First-principles data

With r2SCAN meta-GGA, we obtain for the ErAgPb (0001) surface [P-62m] (top layer Ag3Pb2, then Er3Pb and, on the other side, top layer Er3Pb, then Ag3Pb2) a surface energy γ̄ (mean of top and bottom surfaces) of 1.23 J/m^2 and a directionally averaged mean tensile surface stress f of 1.5 N/m.
With r2SCAN with HSE06 band edges, we obtain for hydrogen at an interstitial site (H_i) in InGa7As8 [F-43m] (in the growth that favours it most) an E_form (EF at midgap) of 1.95 eV.
With r2SCAN+rVV10 with HSE06 band edges, we obtain for a selenium vacancy (VSe) in 3R-tungsten diselenide [R3m] (site 3a at 0 0 0.25, in the growth that favours it most) a ΔEf(q = 0) with the Fermi energy at the VBM of 2.13 eV, a ΔEf(q = -1) with the Fermi energy at the VBM of 3.23 eV and a ΔEf(q = -2) with the Fermi energy at the VBM of 4.79 eV.
With HSE06 hybrid DFT, we obtain for migration of the Hf_Ga–V_Ga pair in wurtzite gallium(III) nitride [P63mc] (-2 charge state) a migration barrier in the (0 0 1) plane of 2.58 eV and a highest saddle-point energy for solute jumps of 2.06 eV.
With r2SCAN with HSE06 band edges, we obtain for nitrogen-site phosphorus (PN) in Sr2CrN3 [P-1] (site 2i at 0.13 0.35 0.74) a FWHM at 300 K of the luminescence from hole capture by a centre of charge -1 of 0.37 eV.
Calculations on a neutral nitrogen vacancy (VN) in rocksalt chromium mononitride (N-rich) with r2SCAN meta-GGA yield an E_f of 2.20 eV.
With r2SCAN meta-GGA, we obtain for the (101) surface of Na6(PO4)2·H2O [C2/c] (ending in NaO over Na, from the bulk band edges) a VBM depth below vacuum of 5.86 eV.
With r2SCAN+rVV10 with HSE06 band edges, we obtain for hydrogen at an interstitial site (H_i) in Sr4Se3S [P4/mmm] (in the growth that favours it most) a ΔEf(q = +1) with the Fermi energy at the VBM of 0.18 eV and a ΔEf(q = -1) with the Fermi energy at the VBM of 3.84 eV.